First-principles data

CrRh2VO6 (space group R3) by DFT-r2SCAN -> magnetic moment per atom 0.50 μB per atom
LuAu intermetallic (space group Cmcm) by DFT-PBE -> bulk modulus K 89 GPa
gallium ruthenium oxide GaRuO₄ (space group P2₁/c) by DFT-HSE06 -> theoretical lowest direct bandgap 1.81 eV, volumetric mass density 6.33 g cm⁻³
manganese iron selenide MnFe₂Se₄ (space group I222) by DFT-r2SCAN -> theoretical lowest direct bandgap 0.24 eV
manganese iridium hydride Mn₃IrH (space group P4̄m2) by DFT-r2SCAN -> volumetric mass density 10.33 g cm⁻³, atomisation energy per atom 4.07 eV/atom, electronic density of states at the Fermi level N(EF) 0.367 per eV per atom
Sr₂FeO₃Br (space group P4/nmm) by DFT-PBE -> theoretical band gap Eg 1.15 eV
iron chromium sulfide FeCr₃S₆ (space group I4₁/amd) by DFT-r2SCAN -> magnetic moment per atom 0.40 μB per atom
cobalt iron oxide CoFeO₂ (space group I4₁/amd) by r²SCAN+U -> volume 10.0 Å3/atom
GeSiO4 (space group I-4) by DFT-HSE06 -> formation energy from the elements -2.30 eV/atom
germanium disulfide (space group Pm) by DFT-PBE -> theoretical band gap Eg 0.00 eV; vs experiment: GeS2 (phase not stated): band gap = 3.4 eV
chromium sulfide chloride (space group F4̄3m) by r²SCAN+rVV10 -> largest site-resolved magnetic moment 2.79 μB, magnetization 0.00 T, magnetic energy difference ΔE = E_other − EFM (lowest-energy other order) -3.8 meV per magnetic atom
lutetium osmium beryllium silicide LuOsBeSi₂ (space group I4̄m2) by DFT-PBE -> volumetric mass density 9.35 g cm⁻³, atomisation energy per atom 5.57 eV/atom, electronic density of states at the Fermi level N(EF) 0.76 per eV per atom
calcium copper phosphide CaCu₄P₂ (space group P4₂/mnm) by DFT-HSE06 -> theoretical band gap Eg 0.00 eV
actinium magnesium oxide Ac₂MgO₄ (space group I4/mmm) by DFT-r2SCAN -> volume 16.1 Å3/atom
Li₅AsF₂ (space group P4/nmm) by DFT-r2SCAN -> volume 11.4 Å3/atom
rubidium sodium gold telluride RbNaAu₂Te₂ (space group Pmma) by r²SCAN+rVV10 -> volume 31.4 Å3/atom